Task: estimate the rev-vdW-DF2 result for cyclohexa-1,3-diene on Mo(110) bearing 2.7 preadsorbed CH2CHCH2 per square nanometre (1.12 nm² cell, chd: 1,3-cyclohexadiene) (remark: this method missed its lab check on clean surfaces).
Answer: adsorption energy (negative values indicate binding) -1.79 eV and ΔΔE_ads vs. clean surface (positive = weaker binding) 0.88 eV

Task: estimate the r2SCAN on HSE06 geometries result for C on O's site in rutile SnO2 in P42/mnm (charge +3, spin 1/2, about C1 symmetry, nucleus: O with 3 Sn at 2.03 to 2.12 Å, 2.75 Å from the atom with the most spin) (remark: this charge is never the stable one; a lower, rearranged state exists; in a test radical the isotropic part was over 25% off the all-electron value).
Answer: ¹⁷O hyperfine coupling (A_xx + A_yy + A_zz)/3 -27.3 MHz and electron–nuclear dipolar coupling constant T for ¹⁷O (A∥ = A_iso + 2T) -9.78 MHz

Q: What does r2SCAN ΔSCF on r2SCAN+rVV10 geometries give for a C atom (bonded to 3 H and N; one of 2 alike) of intact adsorbed HNMe2 on clean (101)-oriented anatase-type TiO2 surface (at a coverage of 0.86/nm²)?
A: The C 1s BE (vs. E_vac of the adsorbate-free surface, one-point calibration to experiment) is 291.37 eV.

Task: estimate the TASK on r2SCAN geometries result for Te-site-doped CdTe (F-43m) with 4.5×10²⁰ I atoms per cm³ (3.12% of that sublattice) (ordered neutral dopants, r2SCAN+rVV10 lattice parameters of the pristine host, spin-orbit coupling neglected) (remark: the same calculation in HSE06 missed its lab check).
Answer: Moss–Burstein shift from rigid-band filling of the pure host to the same electron concentration 0.989 eV, optical effective mass for the same electron doping modeled by a rigid Fermi-level shift in the undoped host 0.396 m_e and bare plasma energy for the same number of electrons in the rigid bands of the undoped host 1.25 eV

Task: estimate the r2SCAN+rVV10 result for a gain peak (mostly the N-H stretch of hydrogen-bonded NH2 bonded to Si; the higher in wavenumber of 2 such) in the infrared difference spectrum (after less before, reacting groups only, field normal to the surface, 20 cm-1 line width) of the step N-HfCl(NH2)2* + NH3 → N-Hf(NH2)3* + HCl (earlier: HfCl4 binds at N-H and loses Cl as HCl, then NH3 replaces the grafted group's Cl with NH2, releasing HCl (twice)) on β-Si3N4(0001) with 6.0 NH2/nm² and 6.0 NH/nm² (slab model with a cell area of 1.5 nm²) (remark: not checked against measurements; the product may have lower forms).
Answer: IR intensity gain per cell, expressed as a single line of equal peak height 28 km/mol

Q: What does rev-vdW-DF2 give for MoF6 on Si-terminated Mo3Si(110) with 5.2 I atoms per nm² preadsorbed (periodic surface cell of 1.35 square nanometres)?
A: The net QTAIM charge on the adsorbate is -1.30 e, the adsorption-induced work function change is 0.53 eV and the ω_max of the adsorbate (harmonic) is 657 cm^-1.

Q: What does r2SCAN molecular dynamics give for one impact of a neutral 50 eV Ar atom on dimerized Si(100) (2×1) with a single Cl chemisorbed on every dimer atom (incident at 30° from the normal, on a line that passes 1.19 Å from Cl 1.9 Å above the top and 1.03 Å from Si 1.2 Å below the top, slab at 0 K, depths below the host's highest atom, negative above it) (remark: one trajectory, not a mean)?
A: The substrate kinetic energy E_k at 23.1 fs is 8.46 eV, the substrate kinetic energy E_k at 28.3 fs is 11.67 eV, the substrate kinetic energy E_k at 60.5 fs is 29.03 eV, the substrate kinetic energy E_k at 132.5 fs is 15.01 eV, the substrate kinetic energy E_k at 211.2 fs is 15.35 eV and the substrate kinetic energy E_k at 298 fs is 15.48 eV.

Q: What does DD-PBE0 on HSE06 geometries give for La incorporated on the Hf sublattice in orthorhombic HfO2 (hafnium oxide) in Pca21, no. 29 (charge +2, spin 3/2, about C1 symmetry, nucleus: O with 1 O at 2.08 Å, 2 Hf at 2.09 to 2.11 Å and 1 La at 2.31 Å, 5.19 Å from the atom with the most spin) (remark: a lower, rearranged state exists; the ground state is unsure; the defect's images may have set the spin's place; the electron may be partly the host's own)?
A: The ¹⁷O hyperfine coupling (A_xx + A_yy + A_zz)/3 is -18.2 MHz, the electron–nuclear dipolar coupling constant T for ¹⁷O (A∥ = A_iso + 2T) is -28.4 MHz, the ¹⁷O nuclear quadrupole coupling e²Qq/h is -8.76 MHz and the N↑ − N↓ in the atom's Voronoi cell is 0.518 electrons.

Task: estimate the HSE06 on r2SCAN geometries result for a Ga atom (bonded to 4 O; 3.31 Å from the defect) at an O vacancy holding one H (charge -1; as H on metal; the missing O was bonded to 2 In, 1 Ga and 1 Zn; nearest metals Ga at 1.9 Å, Zn at 2.1 Å, In at 2.2 Å, In at 2.4 Å and In at 3.6 Å) in amorphous In-Ga-Zn oxide (In:Ga:Zn = 3:2:1) (remark: such values missed their lab check; a learned potential made the glass; it may ionize in a larger cell; metals trap two of the electrons, and in HSE06 such forms are almost never as stable as charge +1).
Answer: ⁷¹Ga quadrupolar coupling constant C_Q 16.8 MHz

Task: estimate the PBEsol on HSE06 geometries result for interstitial Ti in diamond-cubic Ge in Fd-3m (at the measured lattice, charge +2, spin 1, about C3v symmetry, nucleus: Ge with 4 Ge at 2.44 to 2.52 Å and 1 Ti at 2.92 Å, 2.92 Å from the atom with the most spin, mean of 3 alike).
Answer: N↑ − N↓ in the atom's Voronoi cell 0.080 electrons

Task: estimate the r2SCAN+rVV10//rev-vdW-DF2 result for the reaction NiCp(NO)(g) → Ni(s) + 5/2 C2H2(g) + NO(g) (remark: this method missed its lab check, putting depositions too far uphill).
Answer: ΔE_elec of reaction 6.34 eV, Gibbs free energy of reaction at 200 °C and 1 bar partial pressure of each gas 4.08 eV, Gibbs free energy of reaction at 300 °C and 1 bar partial pressure of each gas 3.66 eV and Gibbs free energy of reaction at 400 °C and 1 bar partial pressure of each gas 3.24 eV

Task: estimate the B3LYP-D4/C-PCM result for the fifth intermediate in the aqueous cleavage of the Si-O bond of Si(NH2)2(OH)-OSiH3 (a cluster model of silicon oxynitride) by water (helped by NH3) (3 further explicit waters, etchant at 1 mol/L, associative path; at this point: adduct).
Answer: d(Si–O) for the bond to the leaving group 1.748 angstrom

Task: estimate the LDA on r2SCAN+rVV10 geometries result for a shorted capacitor of polar (Pca21) ZrO2 (001) between O-ended IrO2(100) electrodes (8 cation planes thick, rutile IrO2 strained to fit the film, single domain, polarization counted from cubic fluorite, polarized from bottom to top, with one O moved from the film's outermost layer into the electrode at the bottom interface, one per 80 Å², neutral cell) (remark: the same calculation in r2SCAN+rVV10 missed its lab check; an electrode reconstructed; the film didn't stay uniform, so its phase and any polarization are only the starting ones).
Answer: E(O moved into electrode) − E(O on its original site) 5.62 eV

Q: What does hybrid DFT (HSE06) give for a pair made of C incorporated on the O sublattice and the Cu interstitial in alpha-quartz silica in P3221, no. 154 (charge +2, spin 1/2, about C1 symmetry, nucleus: O with 2 Si at 1.58 to 1.64 Å, 2.81 Å from the atom with the most spin) (remark: may be spin-contaminated)?
A: The ¹⁷O hyperfine coupling (A_xx + A_yy + A_zz)/3 is -9.19 MHz, the electron–nuclear dipolar coupling constant T for ¹⁷O (A∥ = A_iso + 2T) is -6.59 MHz, the ¹⁷O nuclear quadrupole coupling e²Qq/h is -5.26 MHz, the electric field gradient asymmetry parameter is 0.12, the N↑ − N↓ in the atom's Voronoi cell is 0.038 electrons and the l = 0 projected spin population in the atom's PAW sphere is 0.001 electrons.

Q: What does PBEsol on HSE06 geometries give for a pair made of Al incorporated on the Hf sublattice and Y incorporated on the Hf sublattice in ordered Hf0.5Zr0.5O2 in Pc, no. 7 (polar orthorhombic phase, Hf and Zr in alternate (001) planes, charge -1, spin 1/2, about C1 symmetry, nucleus: Zr with 7 O at 2.06 to 2.33 Å, 3.62 Å from the atom with the most spin) (remark: this charge is never the stable one; the isotropic part lacks core polarization)?
A: The ⁹¹Zr anisotropic hyperfine coupling constant b (A∥ = a + 2b) is -0.55 MHz.

Task: estimate the r2SCAN on HSE06 geometries result for a pair made of Be incorporated on the Si sublattice and the O interstitial in 4H-silicon carbide (4H polytype, charge -1, spin 1/2, on the quasi-cubic site of Si, about Cs symmetry, nucleus: C with 4 Si at 1.85 to 1.90 Å, 2.82 Å from the atom with the most spin, mean of 2 alike) (remark: in a test radical the isotropic part was over 25% off the all-electron value).
Answer: isotropic ¹³C hyperfine coupling constant 12.6 MHz and ¹³C anisotropic hyperfine parameter b (A∥ = a + 2b) 2.58 MHz